Calculated properties

bixbyite indium sesquioxide, interstitial nickel / r²SCAN with HSE06 band edges (remark: a lower state may be missing; less sure for a partly filled d or f shell; a charge may not be stable; an unsure finite-size correction; the carriers may be the host's own; the host's gap may be too narrow) / transition level ε(3+/4+) measured from the VBM: 0.18 eV / transition level ε(3+/4+) measured down from the CBM: 2.42 eV / transition level ε(2+/3+) measured from the VBM: 0.22 eV / transition level ε(2+/3+) measured down from the CBM: 2.39 eV